We ran RPBE//rev-vdW-DF2 on the decomposition of chemisorbed or physisorbed CH3CH2CH2C to surface-bound CH3CH2CHC and H on Co/Si-terminated CoSi2(110) (remark: not checked against measurements) and found that its energy of reaction with all species adsorbed separately is 0.36 eV. When Bi_In in ordered In0.25Al0.75P (space group P-43m, #215) (chemically ordered alloy) is calculated with r²SCAN with HSE06 band edges, the no-phonon line energy for hole trapping by the defect in charge state 0 is 1.26 eV, the relaxation energy for hole capture in charge state 0 is 0.18 eV, the mean phonon energy ħω for hole capture at q = 0 is 40 meV, the Huang–Rhys factor S (lower bound, hole capture, q = 0) is 4.5, the ΔE_b (classical, nonradiative hole capture, q = 0) is 1.61 eV and the emission linewidth at 300 K for hole capture by the 0 charge state is 0.25 eV. We ran HSE06-D3(BJ)//r²SCAN+rVV10 on the reaction O-Si(OH)(OEt)2* + H2O → O-Si(OH)2(OEt)* + EtOH (co-reactant's ligand exchange; following O-H* + Si(OEt)4 → O-Si(OEt)3* + EtOH and then O-Si(OEt)3* + H2O → O-Si(OH)(OEt)2* + EtOH; the grafted Si is bonded to one O of the surface) on α-cristobalite SiO2(101) with 4.9 single silanols per nm² (1.63 nm² cell) and found that its energy of the slab's lowest unoccupied state relative to the vacuum level after reaction and removal of any gas-phase product is -1.17 eV. When a surface O atom (bonded to 4 Zn; level with the adsorbate-free surface's top heavy atom) beside reacted ClF3 (split into ClF2 (on O and Zn) and F (on Zn)) on bare wurtzite ZnO(10-10) (coverage 0.75 per nm²) is calculated with r²SCAN on r²SCAN+rVV10 geometries (remark: other products may be lower), the Bader effective charge of oxygen in the ground state is -1.25 e and the Bader charge on O in the core-hole state, including the charge of the hole is -0.79 e. We ran HSE06 on Zn_Si in 4H-SiC (4H polytype, charge -1, spin 1/2, on the hexagonal site of Si, about Cs symmetry, nucleus: C with 4 Si at 1.88 to 1.90 Å, 6.32 Å from the atom with the most spin, mean of 2 alike) and found that its A(¹³C) principal value (smallest in magnitude) is 1.18 MHz, its middle principal component of the carbon-13 HFC tensor (ordered by magnitude) is 1.21 MHz, its ¹³C hyperfine principal value A_zz (largest in magnitude) is 9.13 MHz and its core-polarization contribution to the ¹³C isotropic hyperfine coupling constant is -2.92 MHz. When the gas-phase dissociative electron attachment e⁻ + Ti(OMe)3(OSiMe3) → Ti(OMe)2(OSiMe3) + OCH3⁻ is calculated with B2GP-PLYP-D3(BJ)//ωB97X-D3(BJ) (remark: not checked against measurements), the thermodynamic threshold (T = 0 K) is 2.71 eV. When a bilayer of GaSe-type In2SeTe (Se-In-In-Te from the bottom) on GaSe-type In2SeTe (Te-In-In-Se from the bottom) with its upper layer shifted 1/6 of the cell's long diagonal from AbbA AccA stacking (sites lettered from the bottom, anions in capitals, AbbA BaaB is at 1/3) is calculated with r²SCAN+rVV10 (remark: not checked against measurements), the ΔE relative to AbbA BaaB stacking is 66.54 meV per unit cell and the spacing of the atomic planes bounding the van der Waals gap is 3.555 angstrom. We ran r²SCAN molecular dynamics on the recoil ejection of N from the surface of N-modified Mo(100) (2.5 N nm⁻² added to the bare surface) (outermost surface N, 5-fold coordinated to Mo, one run after a 7.974 eV kick straight out along the normal, lateral cell area 0.79 nm², 0 K) and found that its mag. moment on the N (atomic spheres, 5.28 fs) is 0.01 Bohr magnetons, its mag. moment on the N (atomic spheres, 11.43 fs) is 0.01 Bohr magnetons, its mag. moment on the N (atomic spheres, 18.12 fs) is 0.92 Bohr magnetons, its mag. moment on the N (atomic spheres, 30 fs) is 1.54 Bohr magnetons, its mag. moment on the N (atomic spheres, 46.42 fs) is 1.75 Bohr magnetons and its mag. moment on the N (atomic spheres, 68.87 fs) is 1.85 Bohr magnetons. We ran RPBE on r²SCAN geometries on vacancy-assisted Mg migration in RhAl (space group Pm-3m, #221) (substitutional on the Al site, paired with V_Al) (remark: the same calculation in r2SCAN missed its lab check) and found that its extrinsic diffusion activation energy (fixed vacancy concentration) is 2.03 eV. When one Kr atom in Y2Si2O7 glass (guest stationary in the most stable position of one cell, its centre 2 Å from the nearest atom of the empty glass, nearest guest–host pair Kr–O at 2.89 Å) is calculated with r²SCAN+rVV10 (remark: a learned potential made the glass; bonds of the glass change), the largest harmonic wavenumber of the guest species with the host immobilized is 140 cm-1, the ω_harm of the guest (2nd highest mode, fixed host) is 130 cm-1 and the 3rd highest harmonic frequency of the guest (host atoms fixed) is 80 cm-1. When Ni(CH2CHCH2)Cp adsorbed on Al/Ni-terminated NiAl(110) precovered with 5.3 CH3 per nm² (A = 0.94 nm²) is calculated with optB88-vdW//rev-vdW-DF2 (remark: the same calculation in rev-vdW-DF2 missed its lab check on clean surfaces), the E_f vs. gas-phase Ni(CH2CHCH2)Cp is -0.86 eV and the change in adsorption energy relative to the clean surface (positive = weaker binding) is -0.16 eV. When C trapped at a vacancy of Al in Mo3Al (space group Pm-3n) (C next to 6 Mo, including the vacancy's formation, C taken from diamond, removed Al referred to the pure element) is calculated with RPBE on rescaled r²SCAN geometries (remark: not checked against measurements), the solution energy without ZPE correction is 4.14 eV. When an O atom (neighbours Ga at 1.83 Å (which has 4 O), Ga at 1.88 Å (5 O), Ga at 1.91 Å (4 O); 3.2 Å from the defect) at an O vacancy (charge 0; the missing O was bonded to 2 Ga and 1 Zn; nearest metals Ga at 1.5 Å, Ga at 1.6 Å, Zn at 3.3 Å, Ga at 3.3 Å and Ga at 3.5 Å) in non-crystalline Ga-Zn oxide of metal composition Ga:Zn = 2:1 is calculated with r²SCAN ΔSCF (remark: not checked against measurements; a learned potential made the glass), the O 1s binding energy relative to the average for oxygen in the defect-free film is -0.12 eV. We ran rev-vdW-DF2//r²SCAN+rVV10 on the etch step (*Ge)GeH2(OH) + H(g) → *Ge• + GeH3(OH)(g) (H• breaking the last Ge-Ge back bond) on Ge(111), with one H on each top Ge atom (1.25 nm² cell) (remark: not checked against measurements) and found that its pre-reaction adsorption energy, negative for a bound state is -0.04 eV, its ΔE_r from isolated reactants to desorbed products is -1.13 eV, its energy change from the separated reactants to the products as adsorbed, desorption not included is -1.35 eV and its E_des of the gaseous product is 0.23 eV. We ran ωB97M-V/SMD//B3LYP-D4 with 12 explicit outer waters on [In(C6H5N3)(H2O)5]³⁺(aq) + C6H5N3(aq) ⇌ [In(C6H5N3)2(H2O)4]³⁺(aq) + H2O (ligand, in any protonation state: benzotriazole) (remark: this method missed its lab check; the method's mean absolute error on like measurements is 2.5 log units) and found that its log K for binding at 25 °C is 2.3 and its ΔG°_rxn(25 °C) is -12.9 kJ/mol. When a neutral Ca atom on In's site in clean InN(10-10) (1.61 nm² cell) is calculated with r²SCAN+rVV10 (remark: this method missed its lab check; may include the trapping of the dopant's carrier), the segregation energy, 6th atomic layer → first (top) atomic layer (negative = favourable) is -1.66 eV, the 6th-to-2nd-layer segregation energy, negative when segregation is favoured is -0.18 eV, the segregation energy from the sixth atomic layer to the third atomic layer, negative if favourable is -0.34 eV and the E(layer 4) − E(layer 6) is -0.17 eV. When the etch reaction TiO2(s) + 4 CH3COOH(g) → Ti(CH3COO)4(g) + 2 H2O(g) of periodic bulk crystal of TiO2 (space group I41/amd) is calculated with RPBE//r²SCAN+rVV10 (remark: only r2SCAN+rVV10 has a lab check's verdict; the last uptake includes an O atom's return to its site), the overall reaction energy per removed atom is 0.43 eV. When a Si_Ga-F_i pair in InGaZnO4 (space group P2/m, #10) (cation-ordered cell, M = 2 μB at charge +2, M = 1 μB at charge +1) is calculated with HISS + one-dimensional multiphonon theory with HSE06 coupling (remark: the same atoms are lower as another defect; the pair isn't bound at some charges; from an extrapolated curve; other routes probably dominate; such values missed their lab check badly, and real capture can be far faster), the electron capture cross section by direct multiphonon emission at 300 K for the defect in charge state +2 is 1.6e-22 cm². We ran RPBE on r²SCAN geometries on vacancy-assisted Y migration in W (space group Im-3m, #229) (substitutional on the W site, paired with V_W) (remark: the same calculation in r2SCAN missed its lab check on differences between solutes) and found that its diffusion activation energy at the equilibrium vacancy concentration is 4.55 eV and its extrinsic diffusion activation energy (fixed vacancy concentration) is 1.31 eV. When Hf0.5Zr0.5O2 (polar orthorhombic, No. 29) doped with Sc on 6.25% of cation sites and H on 3.12% of anion sites (stress-free, Hf15Zr15Sc2O62H2 SQS supercell, one configuration) is calculated with HSE06 (remark: not checked against measurements), the lattice constant a is 5.245 angstrom, the b-axis length is 5.042 angstrom and the lattice constant c is 5.075 angstrom. When the reaction CoCp(CO)2 → Co(C5H5)(CO)* + CO (neutral ligand's displacement) on hydroxylated α-Al2O3(0001), with 15.3 bridging OH per nm² (1.37 nm² cell) is calculated with r²SCAN+rVV10 (remark: not checked against measurements), the adsorption energy prior to reaction, negative for binding is -0.82 eV, the reaction energy after desorption of the gaseous product, relative to the separated reactants is 1.06 eV, the E_rxn with the gaseous product still adsorbed, relative to the separated reactants is 0.85 eV and the product desorption energy is 0.21 eV. We ran HSE06 on a Ge atom (bonded to 1 O at 1.79 Å and 3 Ge at 2.47 to 2.51 Å; 1.5 Å from the defect's centre; 0.9 Å into the amorphous GeO2 from the interface) at an O vacancy (charge 0; 1.5 Å into the amorphous GeO2 from the interface) in a stack of GeO2 on (001) germanium (remark: one small model of the interface) and found that its IAO partial charge on Ge in the ground state is 0.46 e. We ran ωB97M-V/SMD//B3LYP-D4 on the wet-etch step in which aqueous HF2⁻ breaks the Si-Ge bond of the SiGe cluster model SiH2(GeH3)-GeH3 (2 additional explicit water molecules, 1 M etchant, associative pathway, not the lowest path found) (remark: this method missed its lab check; ωB97M-V's barriers for Ge and SiGe are far above those from measured etch rates) and found that its overall free-energy barrier ΔG‡ (25 °C, largest climb from the reactants or any earlier minimum) is 94.5 kJ/mol. We ran r²SCAN+rVV10 on the band of the symmetric N-C stretch of CH3 bonded to N (2 modes per cell) at the reacting site after the step Si-H* + HfCp(NMe2)3 → Si-Hf(C5H5)(NMe2)2* + HNMe2 on Si(100)-(2×1):H with one H bonded to each Si of every dimer (simulation cell of 1.2 nm²) (remark: the product may have lower forms) and found that its min. harmonic freq. in the band is 955 cm-1 and its position of the band's highest-lying mode in the harmonic approximation is 961 cm-1.